Si(110) with 100% of its topmost atoms present as Si–H (one H each), band of the symmetric Hf-Cl stretch of Cl bonded to Hf (one mode per cell) at the reacting site after the step Si-H* + HfCl4 → Si-HfCl3* + HCl, cell covering 1.3 square nanometres; r²SCAN+rVV10 (remark: the product may have lower forms); ν̃_harm: 383 cm⁻¹